Simulation summary

## orthorhombic VNiB (2 1 0) (space group Pnma), no spin
r²SCAN results
work function φ: 4.87 eV

## CaSO4 (space group P6222)
r²SCAN results
bulk modulus B0: 66 GPa
experiment: CaSO4 (anhydrite, Cmcm): bulk modulus 56.1 GPa (adiabatic)

## chalcopyrite BeGeAs2 (2 1 1)
r2SCAN+rVV10 results
surface energy γ: 1.16 J/m2

## orthorhombic Li2GeS3 (space group Cmc2_1)
r²SCAN results
cell volume per atom: 21.1 Å3/atom

## orthorhombic Sc2BiTe (0 1 1) (space group Pbcm)
PBEsol results
surface energy γ: 0.85 J/m2

## AlSiTe3 (space group P-31m), (0001) surface
r2SCAN+rVV10 results
surface energy γ: 0.14 J/m2

## Y2GaAs (space group Cmcm), (010) surface
RPBE results
RPBE molecular adsorption energy of CO2: -1.66 eV

## LuRuB2 (space group Pnma), (101) surface
PBEsol results
work function φ: 2.86 eV

## IrPSe (space group P213)
r²SCAN results
bulk modulus B0: 187 GPa

## monoclinic Cu2HgSnSe2S2 (space group C2)
HSE06+D3 results
magnetization M: 0.00 μ_B/atom

## tetragonal In2SbTe (space group I4_1/amd)
r2SCAN+rVV10 results
modulus of elasticity in shear: 30 GPa
elastic modulus: 77 GPa

## triclinic Ti2ON2 (0 1 0) (space group P1)
r²SCAN results
surface energy γ: 1.41 J/m2

## rhombohedral As2Te2S (space group R-3m)
r²SCAN results
heat of formation: -0.01 eV/atom

## orthorhombic LaTl2Bi2 (space group Cmcm)
r2SCAN+rVV10 results
density ρ: 10.06 g/cc
signed distance to the hull of all other phases (positive above): 15 meV/atom
cohesive energy: 3.31 eV/atom
electronic density of states at the Fermi level N(EF): 0.35 per eV per atom

## hexagonal AcTiGe3 (space group P6_3/mmc)
r²SCAN results
magnetization M: 0.00 μ_B/atom

## triclinic BiCu16In8Al7Se16S16 (space group P1)
r2SCANh results
heat of formation: -0.73 eV/atom

## La2MgPdO6 (space group P21/c)
HSE06 results
heat of formation: -2.52 eV/atom

## tetragonal TaVW (space group I4mm)
r²SCAN results
bulk modulus B0: 232 GPa

## orthorhombic TaTe3 (space group Cmcm)
vdW-DF-cx results
cell volume per atom: 25.8 Å3/atom

## trigonal SnGe2O6 (space group P-31m)
r2SCAN+rVV10 results
heat of formation: -1.90 eV/atom

## monoclinic Nb3WMo6 (1 0 1) (space group P2_1/m)
r²SCAN results
work function φ: 3.61 eV

## tetragonal CeIrSi3 (space group I4mm)
r²SCAN results
density ρ: 7.84 g/cc
signed distance to the hull of all other phases (positive above): -59 meV/atom
cohesive energy: 5.91 eV/atom
electronic density of states at the Fermi level N(EF): 0.33 per eV per atom

## monoclinic TiNbS4 (space group C2/m)
optB86b-vdW results
density ρ: 3.93 g/cc
signed distance to the hull of all other phases (positive above): 23 meV/atom
electronic density of states at the Fermi level N(EF): 0.39 per eV per atom

## monoclinic Ga2AlTe3 (space group C2/m)
r2SCAN+rVV10 results
bulk modulus B0: 23 GPa